First-principles data

A Ge–Ca defect pair (Ge$_{Al}$–Ca$_{Al}$) in AlN (charge -1, spin 1/2, about C1 symmetry, nucleus: Al with 4 N at 1.81 to 1.92 Å, 3.28 Å from the atom with the most spin) was studied in HSE06 (remark: this charge is never the stable one), where its ²⁷Al quadrupolar coupling constant equals -4.88 MHz, its η$_Q$ equals 0.75, its spin density integrated over the atom's Voronoi cell equals 0.011 electrons, its local s-channel spin population (PAW-sphere projection) equals 0.002 electrons, its integrated p spin density inside the atomic PAW sphere equals 0.003 electrons and its d contribution to the site's PAW-sphere spin magnetisation equals 0.002 electrons.
Within r²SCAN on HSE06 geometries, an Ir interstitial (Ir$_{i}$) in alpha-Al$_2$O$_3$ (R$\bar{3}$c) (charge -2, spin 1/2, about C1 symmetry, nucleus: Al with 6 O at 1.84 to 1.99 Å, 4.37 Å from the atom with the most spin) (remark: a lower, rearranged state exists) is found to have a ²⁷Al quadrupolar coupling constant of -4.62 MHz and a spin density integrated over the atom's Voronoi cell of 0.012 electrons.